Calculated properties

compound  symmetry  system  lab value  functional  remark  result
PbSi2N4  Cc  -  -  DFT-PBE  -  mean electron effective mass 0.23 m_e
PbHgS2  R-3m  -  -  DFT-HSE06  -  computed smallest direct gap 1.437 eV
Mg3NiRhO6  R-3c  -  -  PBE+U  -  volume 11.3 Å³/atom
TiAl2NbCo8  P3m1  -  -  DFT-PBEsol  -  lattice constant a 4.627 Å; lattice constant c 7.580 Å; density 7.872 g/cm³; mean distance to the nearest neighbour 2.415 Å
Na6ZnSn2  C2/m  +3.6% biaxial strain in the (010) plane, other dimensions held  -  DFT-PBE  -  density of states within about 0.2 eV of the Fermi level 0.139 states/eV per atom
MoHfP2  P-3m1  -  -  DFT-r2SCAN  -  density of states within about 0.2 eV of the Fermi level 0.389 states/eV per atom; mean Fermi velocity 3.944 10⁵ m/s
AlCl3  -  sheet, +3% biaxial strain in its plane  -  DFT-PBEsol  -  electron affinity 2.57 eV
La3TiAl2O9  Cmmm  -  -  DFT-r2SCAN  -  formation energy -3.61 eV/atom
AlGaB2N4  Amm2  uniaxial strain ∥ [001]: -2%  -  DFT (LDA)  -  mean electron effective mass 0.68 m_e
In2Al5  R-3m  uniaxial strain ∥ [11-20]: -1.2%  -  PET-OMAD-S (machine-learned potential)  -  energy relative to the unstrained cell 0.235 meV/atom; uniaxial stress, positive in tension -0.444 GPa
rock-salt ScP  Fm-3m  at 12 GPa  -  DFT-PBEsol  without LO-TO splitting  highest zone-center phonon frequency 384 cm-1
rhombohedral BaTiO3  R3m  uniaxial strain ∥ [0001]: +0.8%  unstrained BaTiO3 (phase not stated): band gap 3.41 eV (polycrystal, thermal gap extrapolated to 0 K from high-temperature redox enthalpies, high-temperature equilibrium conductivity)  r2SCANh  -  computed band gap 3.57 eV